When Ta4Mo3WN4 in I4mm is calculated with WC (remark: doubtful: it includes the strain energy of another functional's geometry), the E$_{mix}$ (ref. TaMoN and TaWN, both P4/nmm) is -0.935 meV per atom. We ran PET-OMat-S (machine-learned potential) on Ta$_2$MoWN$_2$ in P4mm, No. 99 and found that its E$_{mix}$ (ref. TaMoN and TaWN, both P4/nmm) is -2.887 meV per atom.